Simulation summary

[DFT-PBEsol] monoclinic Gd3Na2InS6 (C2/m): average volume per atom = 23.7 A^3/atom
[PET-MAD-S 1.6 (machine-learned potential)] tetragonal NaInF2Cl2 (P4/mmm): average volume per atom = 22.9 A^3/atom
[DFT-r2SCAN] monoclinic B5P2AsBi2 (C2), at 10 GPa: average volume per atom = 14.1 A^3/atom
[DFT-r2SCAN] ZrNbAlC (P-3m1): average volume per atom = 15.9 A^3/atom
[DFT-r2SCAN] tetragonal Bi2S2Te (I4/mmm): average volume per atom = 27.9 A^3/atom
[TM] orthorhombic TiPt2 (Immm): average volume per atom = 15.1 A^3/atom
[DFT-PBEsol] Fe2Co3Ge (P-3m1): average volume per atom = 11.2 A^3/atom
[DFT-PBEsol] monoclinic Sr3Ca3CoCu2Al3 (Cm): average volume per atom = 29.6 A^3/atom